| Formula | Theory | Result |
|---|---|---|
| Hg<sub>0.5</sub>Zn<sub>0.3125</sub>Mg<sub>0.1875</sub>Se/Cd<sub>0.875</sub>Mg<sub>0.125</sub>S<sub>0.25</sub>Se<sub>0.75</sub> heterostructure on ZnTe(110) | HSE06 + SOC | barrier height for electrons going from Hg<sub>0.5</sub>Zn<sub>0.3125</sub>Mg<sub>0.1875</sub>Se to Cd<sub>0.875</sub>Mg<sub>0.125</sub>S<sub>0.25</sub>Se<sub>0.75</sub> 0.477 eV; barrier height for holes going from Hg<sub>0.5</sub>Zn<sub>0.3125</sub>Mg<sub>0.1875</sub>Se to Cd<sub>0.875</sub>Mg<sub>0.125</sub>S<sub>0.25</sub>Se<sub>0.75</sub> 0.323 eV; theoretical energy gap of Hg<sub>0.5</sub>Zn<sub>0.3125</sub>Mg<sub>0.1875</sub>Se 0.880 eV; theoretical energy gap of Cd<sub>0.875</sub>Mg<sub>0.125</sub>S<sub>0.25</sub>Se<sub>0.75</sub> 1.680 eV |
| Ti dissolved in Ni at 900 K | r²SCAN | ΔG<sub>seg</sub> at grain boundaries -0.399 eV; grain boundary segregation energy for the lowest-energy site -0.504 eV; volume change per solute atom 3.915 Å3 |